hybrid DFT (HSE06) run on Ba2V5O24P4 [Cm] finished: theoretical lowest direct bandgap = 1.71 eV
r2SCAN+rVV10 run on AlKCs2Cl6 [Fm-3m] finished: theoretical lowest direct bandgap = 5.52 eV
r2SCAN+rVV10 run on CsMg4SbP2 [P4/mmm] finished: energy separation between the two highest valence bands = 0.00 eV
r2SCAN+rVV10 run on TcK2I4Cl2 [C2/m] finished: n-type DOS effective mass = 7.0 m_0, 300 K effective density of conduction-band states N_C = 4.7e+20 per cm³, CB1–CB2 separation within the CBM spin channel = 0.05 eV, effective mass (holes) = 0.85 m_0, m*_DOS,h = 1.3 m_0, valence-band effective DOS at 300 K = 3.6e+19 per cm³
DFT (r2SCAN) run on Pd2LuSi2 [I4/mmm] finished: energy width ΔE of the hyperbolic window = 0.00 eV, interband ε_2 averaged over 800–2500 nm = 27
DFT (r2SCAN) run on ZnIr2Cr [P4/mmm] finished: total magnetic moment per atom = 0.00 μB per atom
DFT (r2SCAN) run on Au4Pd7Mn [P-1] finished: largest spin magnetic moment in an atom-centered sphere = 4.28 Bohr magnetons
DFT (r2SCAN) run on SnGa2Pd8 [Immm] finished: ħω_p = 5.27 eV, rms electron group velocity at E_F = 7.28 ×10⁵ m/s, ρλ = 13.5 ×10⁻¹⁶ Ω m², ħω_p,min = 5.00 eV, largest principal value of ω_p = 5.70 eV, ρλ product along the best axis = 11.4 ×10⁻¹⁶ Ω m²
DFT (r2SCAN) run on VAgF6 [C2/m] finished: average Ag Bader charge = 0.96 e, average V Bader charge = 2.61 e, average F Bader charge = -0.60 e
DFT (r2SCAN) run on CuNiSi [P63/mmc] finished: G = 60.0 GPa, Young's modulus E = 163 GPa, Poisson's ratio σ = 0.36, D_calc = 7.44 g/cm³, incompressibility K = 193 GPa, elastic anisotropy index Aᵁ = 0.76
DFT (r2SCAN) run on Ca13Sr3 [Amm2] (remark: metallic, and in good metals electrons carry most of the heat) finished: Pugh ratio (K/G) = 1.94, longitudinal sound velocity = 3.93 km/s, shear wave velocity = 2.17 km/s, mean sound speed = 2.42 km/s, Debye temperature (Θ_D) = 202 K, minimal lattice thermal conductivity (k_min) = 0.36 W m⁻¹ K⁻¹
r2SCAN+rVV10 run on C15H10O2 [P-1] finished: average C Bader charge = 0.11 e, average H Bader charge = 0.06 e, average O Bader charge = -1.18 e
hybrid DFT (HSE06) run on ErNaCl4 [P2/c] (remark: 4f levels left out) finished: theoretical lowest direct bandgap = 6.35 eV
DFT (r2SCAN) run on ThTcAl [Pnma] finished: average Th Bader charge = 1.21 e, average Tc Bader charge = -2.19 e, average Al Bader charge = 0.98 e
DFT (r2SCAN) run on ZnNi2P [Pnma] finished: atomic volume = 11.9 Å³ per atom
DFT (r2SCAN) run on Cu2RhGe [Fmmm] finished: unscreened Drude plasma frequency ħω_p = 4.85 eV, minimum unscreened plasma energy over polarizations = 3.65 eV, ħω of the lowest plasmon = 17.44 eV, total solar absorptance of an opaque surface = 42 %, visible transmittance T_vis at a film thickness of 10 nm = 25 %, energy width ΔE of the hyperbolic window = 0.00 eV
DFT (r2SCAN) run on MgHF [Pmn21] finished: m_e* = 0.62 m_0
DFT (r2SCAN) run on Y2RhPt3Si4 [P-4m2] finished: ħω_p = 4.40 eV, rms electron group velocity at E_F = 5.53 ×10⁵ m/s, ρλ = 14.7 ×10⁻¹⁶ Ω m², ħω_p,min = 3.66 eV, largest principal value of ω_p = 4.73 eV, ρλ product along the best axis = 12.6 ×10⁻¹⁶ Ω m²
DFT (r2SCAN) run on Ni2MgP [Cmcm] finished: Ni 3d partial density of states at the Fermi level per eV per Ni atom = 0.56, P 3p partial density of states at the Fermi level per eV per P atom = 0.45
r2SCAN+U run on PuAcCaO6 [P-31c] finished: distance between the nearest plutonium and oxygen atoms = 2.00 Å, distance between the nearest calcium and oxygen atoms = 2.32 Å, distance between the nearest actinium and oxygen atoms = 2.54 Å
r2SCAN+U run on Cr2NbV3(PO4)6 [P1] finished: zz component of the Nb electric-field-gradient tensor in its principal axis system = -7.32 ×10²¹ V/m², η_Q(Nb) = 0.73, size of the Nb NMR quadrupolar coupling C_Q = 56.6 MHz, highest pure quadrupole resonance frequency of niobium = 9.02 MHz
r2SCAN shifted to the HSE06 gap run on Na4Tb3PuS8 [R-3m] finished: refractive index in the long-wavelength limit = 2.14, optical permittivity ε_opt = 4.56, n at 589 nm = 2.22, birefringence Δn at long wavelengths = 0.140, 589 nm birefringence = 0.176, direct-transition absorption onset at α = 1 × 10⁴ cm⁻¹ = 2.95 eV
hybrid DFT (HSE06) run on UTlTe2Cl [P21/m] finished: theoretical E_gap = 1.68 eV
r2SCAN+rVV10 run on AcLi2CsSb2 [P-3m1] finished: n-type DOS effective mass = 1.4 m_0, 300 K effective density of conduction-band states N_C = 4.1e+19 per cm³, splitting between the lowest and second-lowest conduction bands = 0.67 eV, effective mass (holes) = 0.48 m_0, m*_DOS,h = 1.0 m_0, valence-band effective DOS at 300 K = 2.5e+19 per cm³